pseudomorphic rhodium on copper (111) was studied in r²SCAN+rVV10 (remark: this method missed its lab check on wetting), where its energy per atom to add monolayer 1 from the unstrained bulk metal (negative if it wets) equals 0.38 eV, its energy per atom to add monolayer 2 from the unstrained bulk metal equals 0.34 eV, its energy per atom to add monolayer 3 from the unstrained bulk metal equals 0.29 eV, its change in surface energy from the first monolayer, against the bulk metal equals 1.12 J/m², its binding energy per atom of the first monolayer against free atoms (positive if bound) equals 5.40 eV and its energy per atom to bury the first monolayer under the substrate's top layer equals -0.02 eV.
Within rev-vdW-DF2, pseudomorphic tungsten on rhodium (110) (remark: the same calculation in r2SCAN+rVV10 missed its lab check on wetting) is found to have an energy per atom to add monolayer 1 from the unstrained bulk metal (negative if it wets) of 0.32 eV, an energy per atom to add monolayer 2 from the unstrained bulk metal of 0.39 eV, an energy per atom to add monolayer 3 from the unstrained bulk metal of 0.36 eV, a change in surface energy from the first monolayer, against the bulk metal of 0.51 J/m², a binding energy per atom of the first monolayer against free atoms (positive if bound) of 8.41 eV and an energy per atom to bury the first monolayer under the substrate's top layer of -0.96 eV.
pseudomorphic Zn on Au(111) was studied in RPBE (remark: the same calculation in r2SCAN+rVV10 missed its lab check on wetting), where its energy per atom to add monolayer 1 from the unstrained bulk metal (negative if it wets) equals -0.05 eV, its energy per atom to add monolayer 2 from the unstrained bulk metal equals -0.03 eV, its energy per atom to add monolayer 3 from the unstrained bulk metal equals -0.02 eV, its change in surface energy from the first monolayer, against the bulk metal equals -0.11 J/m², its binding energy per atom of the first monolayer against free atoms (positive if bound) equals 0.79 eV and its energy per atom to bury the first monolayer under the substrate's top layer equals -0.31 eV.
pseudomorphic Au on Nb(100) was studied in r²SCAN+rVV10 (remark: this method missed its lab check on wetting), where its energy per atom to add monolayer 1 from the unstrained bulk metal (negative if it wets) equals -1.00 eV, its energy per atom to add monolayer 2 from the unstrained bulk metal equals -0.22 eV, its energy per atom to add monolayer 3 from the unstrained bulk metal equals 0.12 eV, its change in surface energy from the first monolayer, against the bulk metal equals -1.48 J/m², its binding energy per atom of the first monolayer against free atoms (positive if bound) equals 4.82 eV and its energy per atom to bury the first monolayer under the substrate's top layer equals 1.39 eV.
pseudomorphic iridium on tantalum (110) was studied in r²SCAN+rVV10 (remark: this method missed its lab check on wetting), where its energy per atom to add monolayer 1 from the unstrained bulk metal (negative if it wets) equals -0.55 eV, its energy per atom to add monolayer 2 from the unstrained bulk metal equals 0.84 eV, its energy per atom to add monolayer 3 from the unstrained bulk metal equals 0.39 eV, its change in surface energy from the first monolayer, against the bulk metal equals -1.15 J/m², its binding energy per atom of the first monolayer against free atoms (positive if bound) equals 8.13 eV and its energy per atom to bury the first monolayer under the substrate's top layer equals 0.02 eV.
Within r²SCAN+rVV10, pseudomorphic Ag on Rh(110) (remark: this method missed its lab check on wetting; the slab's magnetism may be an artefact) is found to have an energy per atom to add monolayer 1 from the unstrained bulk metal (negative if it wets) of -0.44 eV, an energy per atom to add monolayer 2 from the unstrained bulk metal of -0.02 eV, an energy per atom to add monolayer 3 from the unstrained bulk metal of 0.05 eV, a change in surface energy from the first monolayer, against the bulk metal of -0.70 J/m², a binding energy per atom of the first monolayer against free atoms (positive if bound) of 3.61 eV and an energy per atom to bury the first monolayer under the substrate's top layer of 1.27 eV.
pseudomorphic cobalt on copper (100) was studied in GGA-PBEsol (remark: the same calculation in r2SCAN+rVV10 missed its lab check on wetting), where its energy per atom to add monolayer 1 from the unstrained bulk metal (negative if it wets) equals 0.73 eV, its energy per atom to add monolayer 2 from the unstrained bulk metal equals -0.09 eV, its energy per atom to add monolayer 3 from the unstrained bulk metal equals 0.09 eV, its change in surface energy from the first monolayer, against the bulk metal equals 1.84 J/m², its binding energy per atom of the first monolayer against free atoms (positive if bound) equals 5.09 eV and its energy per atom to bury the first monolayer under the substrate's top layer equals -0.32 eV.
pseudomorphic molybdenum on rhodium (100) was studied in r²SCAN+rVV10 (remark: this method missed its lab check on wetting), where its energy per atom to add monolayer 1 from the unstrained bulk metal (negative if it wets) equals 0.25 eV, its energy per atom to add monolayer 2 from the unstrained bulk metal equals 0.04 eV, its energy per atom to add monolayer 3 from the unstrained bulk metal equals 0.45 eV, its change in surface energy from the first monolayer, against the bulk metal equals 0.57 J/m², its binding energy per atom of the first monolayer against free atoms (positive if bound) equals 5.73 eV and its energy per atom to bury the first monolayer under the substrate's top layer equals -0.94 eV.
Within RPBE, pseudomorphic Cu on Pt(111) (remark: the same calculation in r2SCAN+rVV10 missed its lab check on wetting) is found to have an energy per atom to add monolayer 1 from the unstrained bulk metal (negative if it wets) of -0.11 eV, an energy per atom to add monolayer 2 from the unstrained bulk metal of 0.01 eV, an energy per atom to add monolayer 3 from the unstrained bulk metal of 0.09 eV, a change in surface energy from the first monolayer, against the bulk metal of -0.26 J/m², a binding energy per atom of the first monolayer against free atoms (positive if bound) of 3.15 eV and an energy per atom to bury the first monolayer under the substrate's top layer of -0.35 eV.
Within GGA-PBEsol, a coherently strained Pd film on clean Ti-terminated TiN(111) (remark: the same calculation in r2SCAN+rVV10 missed its lab check on wetting; the slab's magnetism may be an artefact) is found to have an energy per atom to add monolayer 1 from the unstrained bulk metal (negative if it wets) of -1.09 eV, an energy per atom to add monolayer 2 from the unstrained bulk metal of 0.38 eV, an energy per atom to add monolayer 3 from the unstrained bulk metal of 0.24 eV, a change in surface energy from the first monolayer, against the bulk metal of -2.27 J/m² and a binding energy per atom of the first monolayer against free atoms (positive if bound) of 5.54 eV.
pseudomorphic nickel on silver (100) was studied in rev-vdW-DF2 (remark: the same calculation in r2SCAN+rVV10 missed its lab check on wetting), where its energy per atom to add monolayer 1 from the unstrained bulk metal (negative if it wets) equals 1.21 eV, its energy per atom to add monolayer 2 from the unstrained bulk metal equals -0.09 eV, its energy per atom to add monolayer 3 from the unstrained bulk metal equals 0.15 eV, its change in surface energy from the first monolayer, against the bulk metal equals 2.29 J/m² and its energy per atom to bury the first monolayer under the substrate's top layer equals -0.66 eV.
pseudomorphic palladium on ruthenium (0001) was studied in rev-vdW-DF2 (remark: the same calculation in r2SCAN+rVV10 missed its lab check on wetting), where its energy per atom to add monolayer 1 from the unstrained bulk metal (negative if it wets) equals -0.49 eV, its energy per atom to add monolayer 2 from the unstrained bulk metal equals 0.03 eV, its energy per atom to add monolayer 3 from the unstrained bulk metal equals 0.03 eV, its change in surface energy from the first monolayer, against the bulk metal equals -1.24 J/m², its binding energy per atom of the first monolayer against free atoms (positive if bound) equals 4.51 eV and its energy per atom to bury the first monolayer under the substrate's top layer equals 0.99 eV.
Within RPBE, pseudomorphic Zn on Cu(110) (remark: the same calculation in r2SCAN+rVV10 missed its lab check on wetting) is found to have an energy per atom to add monolayer 1 from the unstrained bulk metal (negative if it wets) of -0.43 eV, an energy per atom to add monolayer 2 from the unstrained bulk metal of -0.01 eV, an energy per atom to add monolayer 3 from the unstrained bulk metal of -0.03 eV, a change in surface energy from the first monolayer, against the bulk metal of -0.72 J/m², a binding energy per atom of the first monolayer against free atoms (positive if bound) of 1.17 eV and an energy per atom to bury the first monolayer under the substrate's top layer of 0.20 eV.
Within rev-vdW-DF2, pseudomorphic tantalum on gold (111) (remark: the same calculation in r2SCAN+rVV10 missed its lab check on wetting) is found to have an energy per atom to add monolayer 1 from the unstrained bulk metal (negative if it wets) of 0.91 eV, an energy per atom to add monolayer 2 from the unstrained bulk metal of -0.17 eV, an energy per atom to add monolayer 3 from the unstrained bulk metal of 0.11 eV, a change in surface energy from the first monolayer, against the bulk metal of 1.96 J/m², a binding energy per atom of the first monolayer against free atoms (positive if bound) of 7.35 eV and an energy per atom to bury the first monolayer under the substrate's top layer of -0.94 eV.
Within GGA-PBEsol, pseudomorphic copper on gold (111) (remark: the same calculation in r2SCAN+rVV10 missed its lab check on wetting) is found to have an energy per atom to add monolayer 1 from the unstrained bulk metal (negative if it wets) of 0.48 eV, an energy per atom to add monolayer 2 from the unstrained bulk metal of 0.17 eV, an energy per atom to add monolayer 3 from the unstrained bulk metal of 0.24 eV, a change in surface energy from the first monolayer, against the bulk metal of 1.07 J/m², a binding energy per atom of the first monolayer against free atoms (positive if bound) of 3.59 eV and an energy per atom to bury the first monolayer under the substrate's top layer of -0.51 eV.
pseudomorphic zinc on rhodium (100) was studied in GGA-PBEsol (remark: the same calculation in r2SCAN+rVV10 missed its lab check on wetting), where its energy per atom to add monolayer 1 from the unstrained bulk metal (negative if it wets) equals -1.09 eV, its energy per atom to add monolayer 2 from the unstrained bulk metal equals 0.07 eV, its energy per atom to add monolayer 3 from the unstrained bulk metal equals 0.04 eV, its change in surface energy from the first monolayer, against the bulk metal equals -2.44 J/m², its binding energy per atom of the first monolayer against free atoms (positive if bound) equals 2.67 eV and its energy per atom to bury the first monolayer under the substrate's top layer equals 0.66 eV.